{"formula": "Ni2Al3", "sg": "P-3m1", "case": "S bound to the Al vacancy, symmetry-distinct Al site of lowest energy, 5 S–Ni and 6 S–Al contacts", "xc": "PBEsol on rescaled r2SCAN geometries", "remark": "not checked against measurements; the lowest interstitial has a host atom off its site, which may take a high barrier to reach; in the undisturbed crystal it would dissolve less, bind to vacancies more strongly and perhaps move faster; includes the vacancy's move to another kind of site", "binding energy E_b between the vacancy and the S interstitial (zero-point vibrations omitted, positive if binding is favourable) [eV]": 2.94, "vacancy trap binding energy for the sulfur interstitial (attraction positive, r2SCAN ZPVE included) [eV]": 2.95}
{"formula": "titanium trialuminide", "sg": "I4/mmm", "case": "S bound to the Ti vacancy, 3 Ti and 9 Al neighbouring S, after migration of one Al from its own sublattice to that of Ti", "xc": "r2SCAN+rVV10 on rescaled r2SCAN geometries", "remark": "not checked against measurements", "binding energy E_b between the vacancy and the S interstitial (zero-point vibrations omitted, positive if binding is favourable) [eV]": 2.70, "vacancy trap binding energy for the sulfur interstitial (attraction positive, r2SCAN ZPVE included) [eV]": 2.73}